Formula & Symmetry & Method & Result \\
\hline
ZrNiAuAl & P-6m2 & r2SCAN & Fermi-level density of states g(E$_{F}$) in the presence of SOC 0.52 per eV per atom \\
C$_{8}$H$_{20}$Cl$_{4}$MoO$_{2}$ & P2$_{1}$/c & r2SCAN+rVV10 & CBM effective mass 23.00 m0 \\
lanthanum platinum antimonide LaPt$_{2}$Sb$_{2}$ & P2$_{1}$/m & r2SCAN & interband contribution to ε$_{2}$ at 0.5 eV 70; interband contribution to ε$_{2}$ at 0.75 eV 51; interband contribution to ε$_{2}$ at 1 eV 30; interband contribution to ε$_{2}$ at 1.25 eV 19; interband contribution to ε$_{2}$ at 1.5 eV 14; interband contribution to ε$_{2}$ at 2 eV 17 \\
barium scandium bismuth oxide BaSc$_{2}$Bi$_{2}$O & P4/mmm & r2SCAN+rVV10 & ρλ product along the least favorable axis 94.6 ×10⁻¹⁶ Ω m² \\